DFT results

Crystal & Case & Functional & Remark & Rate coefficient for ionization by electron impact (Maxwell–Boltzmann distribution, k_BT_e = 2 eV) [m³/s] & Rate coefficient for ionization by electron impact (Maxwell–Boltzmann distribution, k_BT_e = 3 eV) [m³/s] & Rate coefficient for ionization by electron impact (Maxwell–Boltzmann distribution, k_BT_e = 5 eV) [m³/s] & Rate coefficient for ionization by electron impact (Maxwell–Boltzmann distribution, k_BT_e = 10 eV) [m³/s] \\
\hline
gaseous TiCp(OMe)3 & name: (cyclopentadienyl)trimethoxotitanium & binary-encounter-Bethe (BEB) theory on Hartree-Fock orbitals with an ωB97M-V threshold & not checked against measurements; Hartree-Fock's electronic state may differ from DFT's & 5.9e-16 & 4.5e-15 & 3e-14 & 1.6e-13 \\